Within HSE06 hybrid DFT, Ca2 Se5 Si1 [Cm] (remark: doubtful) is found to have an electron effective mass m* of 0.37 m_0.

Within HSE06+D3(BJ), In3GaSe4I4 [P1] is found to have an electron effective mass m* of 0.21 m_0.

Within HLE17, Rb1 Sb1 Sr1 [P4/nmm] is found to have an electron effective mass m* of 0.28 m_0.

Within r2SCAN meta-GGA, K5H3F2 [C2/m] is found to have an electron effective mass m* of 0.98 m_0.

Ba1 F1 N1 Sr1 [R3m] was studied in r2SCAN meta-GGA (remark: doubtful), where its electron effective mass m* equals 0.38 m_0.

Within AM05, SrYAgS2Se [Cmcm] is found to have an electron effective mass m* of 0.78 m_0.

Ge1 Mg1 O4 Zn2 [Pmm2] was studied in r2SCAN+rVV10, where its electron effective mass m* equals 0.58 m_0.

Within r2SCAN+rVV10, Ca2 Mn1 O3 [P-3m1] is found to have an electron effective mass m* of 0.66 m_0.

Within DFT (PBEsol), Zn4AsPN6 [Cm] is found to have an electron effective mass m* of 0.26 m_0.

Within DFT (PBEsol), Al3 Ga1 In2 Sb6 [P31m] is found to have an electron effective mass m* of 0.05 m_0.

Zn3STe2 [Imm2] was studied in BEEF-vdW, where its electron effective mass m* equals 0.10 m_0.

O8 Sc1 V2 Y1 [I-4] was studied in GAM, where its electron effective mass m* equals 2.15 m_0.

Cd3Mg2SSe4 [R3m] was studied in r2SCAN meta-GGA, where its electron effective mass m* equals 0.17 m_0.

Within r2SCAN meta-GGA, Cd7S5Se2 [R3m] is found to have an electron effective mass m* of 0.13 m_0.

Within DFT (PBEsol), Ti4Pt4Sn3Si [Pmm2] (remark: doubtful) is found to have an electron effective mass m* of 0.65 m_0.

Hg1 Se4 Te1 Zn4 [Imm2] was studied in TM, where its electron effective mass m* equals 0.07 m_0.

Cd1 Cl6 P1 Tl1 [P312] was studied in DFT-LDA, where its electron effective mass m* equals 1.48 m_0.

Within rVV10, Bi1 I6 Rh1 [C2] is found to have an electron effective mass m* of 0.98 m_0.

Within r2SCAN meta-GGA, Ag4 Se4 Ti1 [I-42m] (remark: doubtful) is found to have an electron effective mass m* of 1.67 m_0.

Within PBEsol+D3(BJ), Cs4TeHI [I4mm] is found to have an electron effective mass m* of 0.36 m_0.

Within DFT (PBEsol), Cd3 Hg1 S3 Se1 [R3m] is found to have an electron effective mass m* of 0.05 m_0.

TiSiC2 [R3m] was studied in DFT-LDA, where its electron effective mass m* equals 0.81 m_0.

Within DFT-LDA, Sc2CF2 [R-3m] is found to have an electron effective mass m* of 0.65 m_0.

Within HISS, ordered In0.8Al0.2Sb [R3m] is found to have an electron effective mass m* of 0.05 m_0.